First-principles data

With r2SCAN+U, we obtain for Zn11Mn6Fe6O32 in R-3m a bulk modulus of 172 GPa.
Calculations on LiSc3Rh8Ga4 in Pm-3m with r2SCAN meta-GGA yield a volume of 14.3 Å3/atom.
Calculations on titanium dioxide in Imma with r2SCAN+U yield a net spin moment of 0.00 μ_B/atom.
With r2SCAN meta-GGA, we obtain for ZnTa27WSi8N40 in P3m1 a formation energy per atom of -1.24 eV per atom.
With r2SCAN meta-GGA, we obtain for MgZnS2 in Pna21 a volume of 21.1 Å3/atom.
With r2SCAN meta-GGA, we obtain for the (211) surface of MgZrAl2 in P4/mmm a surface formation energy of 1.60 J m⁻².
Calculations on the (001) surface of TiTa2Au in P4/nmm with r2SCAN meta-GGA (remark: on (001), O next to Ti, H to Au and Ti) yield a DFT-r2SCAN energy of side-by-side H2O dissociation products of -0.54 eV.
With r2SCAN+U, we obtain for La3WO7 in P21/m a net spin moment of 0.00 μ_B/atom.
Calculations on Tl4Cu11Sn3O18 in C2/m with r2SCAN+U+rVV10 (remark: the magnetic order is undecided) yield a largest atom-resolved magnetic moment of 0.65 μ_B, a volume magnetization μ_0M of 0.07 T and an E(lowest non-FM order) − E(FM) of -4 meV per magnetic atom.
Calculations on ZrSn2 in Fddd with r2SCAN meta-GGA yield a bulk modulus of 95 GPa.
Calculations on CrNb10VAsTe15 in Pm with r2SCAN meta-GGA yield a formation energy per atom of -0.54 eV per atom.
Calculations on nickel diphosphide in C2/c with r2SCAN meta-GGA yield a shear modulus G of 81 GPa and a Young's modulus E of 201 GPa.